Calculated properties

Q: What does PET-MAD-S 1.6 (machine-learned potential) give for ZrTi4 (#87)?
A: The mean atomic volume is 18.9 Å³ per atom.

Q: What does HISS+SOC give for a Te-for-S substitution (next to 2 Hf and 1 Zr) in a sheet of HfZrS2Se2 (substituted fraction x = 1/12)?
A: The calculated widest DOS gap near the Fermi level EF is 1.660 eV and the calculated ε(lowest unoccupied) − ε(highest occupied) is 1.660 eV.

Q: What does HISS give for the (0001) surface of Ru2Co (#164) (d_slab = 12.6 Å)?
A: The calculated E_gap is 0.00 eV.

Task: estimate the DFT (PBEsol) result for Ru2CoNiAl4 (I4/mmm).
Answer: average DOS within approximately ±0.2 eV of the Fermi level 0.504 states/eV per atom, VRH shear modulus G 110.5 GPa, modulus of elasticity (Hill average) 279.2 GPa, C11 364.3 GPa, C12 82.40 GPa and C13 136.7 GPa

Task: estimate the r2SCAN meta-GGA result for Zr4Ir3PtGa2Al2 (#44) (remark: doubtful: the cell and its end members may not have kept one structure).
Answer: mixing energy relative to Zr2Pt2GaAl and Zr2Ir2GaAl in the P-6m2 structure -28.10 meV/atom

Task: estimate the DFT-LDA result for a Fe-for-Hf substitution (6-fold site) in Hf3Si2 (#127) (substituted fraction x = 1/18) (remark: doubtful: it includes the strain energy of another functional's geometry).
Answer: energy of substitution 2.39 eV

Task: estimate the r2SCAN meta-GGA result for N substituting for O (4-fold site) in LaSbO4 (C2/c) (1 in 16).
Answer: net μ_spin per cell 1 μB and maximum local spin moment 0.712 μB

Task: estimate the PBEsol+DMFT result for a Sc-for-La substitution in CaLaFe2O6 (#31) (substituted fraction x = 1/4).
Answer: largest persistent d-electron local moment in the paramagnet 4.229 μB and largest instantaneous d-shell moment m_inst 4.324 μB

Q: What does DFT (PBEsol) give for a Nb-for-Cr substitution in CrCo3 (#221) (substituted fraction x = 1/8)?
A: The spin polarisation of the electronic states near the Fermi level is -21.96 %.

In experiments on undoped BaTiO3 (tetragonal, P4mm), the band gap is 3.2 eV (approximate).
Task: estimate the DD-PBE0 result for a Sc-for-Ti substitution (site 1 of 2) in 6H-BaTiO3 (substituted fraction x = 1/6) (remark: doubtful: the cell's symmetry or starting geometry may have kept it from a lower structure).
Answer: calculated widest DOS gap near the Fermi level EF 3.012 eV and calculated ε(lowest unoccupied) − ε(highest occupied) 0.000 eV

Task: estimate the r2SCAN meta-GGA result for a neutral Mg antisite on the Eu site in EuMg2Sb2 (#164) (calculated in a cell of 30 atoms) (remark: doubtful).
Answer: average DOS within approximately ±0.4 eV of the Fermi level 1.142 states/eV per atom

Task: estimate the MS-B86bl result for a neutral Ti antisite on the vanadium site in a sheet of TiV2Se6 (calculated in a cell of 27 atoms).
Answer: average DOS within approximately ±0.4 eV of the Fermi level 0.333 states/eV per atom, spin polarisation of the electronic states near the Fermi level 60.86 % and maximum local spin moment 1.485 μB

Task: estimate the DFT (PBEsol) result for TiRuCoGe (#216).
Answer: average DOS within approximately ±0.2 eV of the Fermi level 0.508 states/eV per atom, average Fermi velocity 2.468 10⁵ m/s, spin polarisation of the electronic states near the Fermi level 81.43 %, VRH shear modulus G 68.28 GPa, modulus of elasticity (Hill average) 186.1 GPa and C11 276.9 GPa

Task: estimate the DFT-LDA result for a neutral Si antisite on the Ge site (next to 1 Ge, 2 Si and 1 Sn) in SnGe2Si13 (#8) (32-atom cell, μi = μi(pure element)) (remark: doubtful: it includes the strain energy of another functional's geometry).
Answer: defect formation energy 0.03 eV

Q: What does r2SCAN-L give for Sc8Cd3Ag (#12)?
A: The average DOS within approximately ±0.4 eV of the Fermi level is 1.370 states/eV per atom.

Task: estimate the r2SCAN meta-GGA result for a neutral Mn vacancy defect in CuMnSnSe4 (#74) (calculated in a cell of 28 atoms).
Answer: average DOS within approximately ±0.4 eV of the Fermi level 0.410 states/eV per atom, spin polarisation of the electronic states near the Fermi level 39.51 %, net μ_spin per cell 9.099 μB and maximum local spin moment 4.064 μB

Task: estimate the r2SCAN meta-GGA result for the (110) surface of CoPtNi3Al3 (#99) (d_slab = 4.0 Å).
Answer: surface energy σ 1.99 J/m^2

Task: estimate the LDA (VWN) result for a Li-for-Si substitution in Co3Si (#194) (25% Li-doped).
Answer: average DOS within approximately ±0.4 eV of the Fermi level 1.339 states/eV per atom, spin polarisation of the electronic states near the Fermi level -51.50 %, net μ_spin per cell 13.8 μB and maximum local spin moment 1.404 μB

Task: estimate the SevenNet-0 (machine-learned potential) result for Ta2V2Si4As3P (I4mm).
Answer: shear sound speed (polycrystalline) 2.322 km s⁻¹ and elastic Debye temperature θD 314.8 K

Task: estimate the HSE06 hybrid DFT result for a neutral Zn antisite on the Hg site (site 1 of 2) in MgHg2Zn2Te5 (#8) (30-atom cell, μi = μi(pure element)) (remark: doubtful: it includes the strain energy of another functional's geometry).
Answer: defect formation energy -0.73 eV

Task: estimate the DFT (PBEsol) result for Ba2HfZrSn4O14 (#5).
Answer: hole effective mass (harmonic mean over directions) 2.875 m_0 and mixing energy relative to BaZrSn2O7 and BaHfSn2O7 in the C2 structure 0.122 meV/atom

Q: What does EAM (force field) give for Pt2PdCu3 (#123)?
A: The C44 is 78.95 GPa, the isotropic Poisson ratio (VRH) is 0.367, the longitudinal wave speed cL in a polycrystal is 4.032 km s⁻¹, the shear sound speed (polycrystalline) is 1.849 km s⁻¹ and the elastic Debye temperature θD is 264.2 K.

Task: estimate the r2SCAN+SOC result for the (110) surface of SrGeF6 (#225) (d_slab = 5.9 Å).
Answer: calculated E_gap 6.44 eV

Task: estimate the DFT (PBEsol) result for a neutral O vacancy defect (site 3 of 4) in NaNpCO5 (#31) (calculated in a cell of 32 atoms) (remark: doubtful).
Answer: maximum local spin moment 2.458 μB